Computed values

## Cu4Zn2SnPbS8 [Pm]
SOGGA results
remark: doubtful: it includes the strain energy of another functional's geometry
formation energy referenced to the Pmn21 phases of Cu2ZnSnS4 and Cu2ZnPbS4: 1.718 meV per atom